Simulation summary

compound & case & method & remark & internuclear distance r between the attacked titanium and the leaving oxygen [angstrom] & d(Ti–O) between the attacked atom and the O from the molecule [angstrom] & internuclear distance r from the transferred H to the O of the attacking molecule [angstrom] & r(leaving O···transferred H) [angstrom] \\
\hline
amorphous TiO2 & reaction Ti-O + CH3OH → Ti-OCH3 + H-O of one molecule with one Ti-O bond, at one 1.84 Å bond picked for a low transition state, with the attacked Ti bonded to 6 O, and the leaving O to 2 Ti at an angle of 101° to the bond, in the product & r2SCAN+rVV10 & a learned potential made the glass; other bonds change too & 3.24 & 1.83 & 1.41 & 1.02 \\